DFT results

With r2SCAN+D3(BJ)-ATM, we obtain for KLaTi2O6 (C2/m) an energy of formation of -3.26 eV/atom. With N12, we obtain for ScInO3 (Pnma) an energy of formation of -2.40 eV/atom. With PET-OMat-S (machine-learned potential), we obtain for PbGe2SeTe2 (P3m1) (remark: doubtful: it includes the strain energy of another functional's geometry) an energy of formation of -0.23 eV/atom. Calculations on Pd2Cl5F3 (Cm) with WC (remark: doubtful: it includes the strain energy of another functional's geometry) yield an energy of formation of -0.61 eV/atom. With DFT-PBEsol, we obtain for BeZn3SeTe3 (Pmm2) an energy of formation of -0.43 eV/atom. With hybrid DFT (HSE06), we obtain for Ca2SnGeS4 (P2/m) an energy of formation of -1.22 eV/atom. Calculations on YSc4InN6 (Pm) with PET-MAD-S 1.6 (machine-learned potential) yield an energy of formation of -1.78 eV/atom. Calculations on SrCa2Zn2 (Cmmm) with DFT-PBEsol yield an energy of formation of -0.17 eV/atom.